First-principles data

PBE0-D3(BJ) run on gas-phase reaction SiCl3(NEtMe) → SiCl3(NHMe) + C2H4 finished: size of the imaginary frequency along the reaction coordinate at the transition state = 2075 1/cm, breaking C-H bond length in the transition state = 1.411 Å, breaking N-C bond length in the transition state = 1.987 Å, TS N-H bond distance (bond being made) = 1.338 Å